Simulation summary

La₂AsTe [P4/mmm, No. 123] by WC → calculated band gap 0.00 eV
half-Heusler ZrNiGe [F4̄3m, No. 216], (001)-plane biaxial strain: +3% by DFT (PBEsol) → calculated band gap 0.45 eV